When SrCa2O3 in P-3m1 is calculated with LDA, the theoretical band gap is 3.2 eV.
When Na2CaCl4 in C2/m is calculated with HSE06, the elastic Debye temperature is 203.5 K.